First-principles data

With r2SCAN, we obtain for Cs4SSe (space group P4/mmm) a lowest optical phonon at the zone centre (negative if imaginary) of 38.54 cm⁻¹.

With optB86b-vdW, we obtain for FeNiPt8 (space group P2/m) a net moment of 0.51 μB/atom.